Computed values

amorphous In-Zn-O with In:Zn = 1:5, Zn atom (bonded to 4 O at 1.89 to 2.05 Å), melt-quench model no. 2, without defects by HSE06 on r²SCAN geometries (remark: such values missed their lab check; a learned potential made the glass) → C_Q(⁶⁷Zn) -29.1 MHz
isolated neutral In–Te atom pair, lowest-energy state found, with respect to the isolated atoms by scalar-relativistic LDA (remark: not checked against measurements) → pair interaction energy at an interatomic distance of 2.4 Å -3.278 eV
CdI2-type hafnium disulfide, F$_\text{S}$ by DD-RSH-CAM (remark: this charge state isn't settled) → distance between F and its nearest neighbor Hf in the +1 charge state 2.30 angstrom, off-centre displacement of the F atom at charge +1 0.68 angstrom, distance between F and its nearest neighbor Hf in the 0 charge state 2.27 angstrom, off-centre displacement of the F atom at charge 0 0.68 angstrom
Si$_{46}$N$_{32}$C$_{26}$H$_{28}$ model of a-SiCN:H at 21 at% H, one H2 molecule by PBE0-D3(BJ) on r²SCAN+rVV10 geometries (remark: not checked against measurements; the glass is a bond-switching model; for the intact gas, which may also react with the glass) → incorporation energy at the lowest-energy site (relative to the isolated gas species, negative if bound, median of 5 supercells) -0.17 eV